In2GaN3 [P3m1] by vdW-DF-cx → calculated band gap 0.0 eV
orthorhombic WMoRu3Ag3 [Amm2, #38] by WC → calculated band gap 0.0 eV
rhombohedral Sn6GeSi3 [R3m, #160] by PBEsol → calculated band gap 0.0 eV
MAX-phase Ta2GaC, +2.4% uniaxial deformation along [1-100] by HSE06 → calculated band gap 0.0 eV
SrSn2S3 [C2/m] by r2SCAN → calculated band gap 0.9 eV
titanite-type CaSi2O5 [C2/c] by r2SCAN+D3(BJ)-ATM → calculated band gap 5.9 eV
hexagonal Y3Sc3PtSi2 [P-62m, #189] by HSE12 → calculated band gap 0.0 eV
tetragonal Cs4TlCl5 [I4, #79], -1.2% uniaxial deformation along [100] by HSE06 → calculated band gap 5.2 eV
Ba3Sb2O8 [R-3m], +2.4% biaxial strain in the (0001) plane, other dimensions held by HSE06 → calculated band gap 4.6 eV
pyrochlore lutetium titanate [Fd-3m, #227], (001)-plane biaxial strain: -0.5% by PBEsol → calculated band gap 2.6 eV
W2ZnO4 [Fd-3m], -0.75% biaxial strain in the (111) plane by rev-vdW-DF2 → calculated band gap 0.0 eV
Pb2MgI6 [P-31m] by rVV10 → calculated band gap 2.3 eV
orthorhombic B4PAsSb2 [Pmm2, #25] by HSEsol → calculated band gap 0.9 eV
monoclinic CaZrGeO5 [C2/c, #15] by HSE06 → calculated band gap 5.7 eV
tetragonal Ti3Pd5 [P4/mmm, #123], +1.6% biaxial strain in (110), no Poisson relaxation by PBEsol → calculated band gap 0.0 eV
monoclinic ZnCd2C3N6 [C2/m, #12], pressurized to 16 GPa by HISS+SOC → calculated band gap 4.1 eV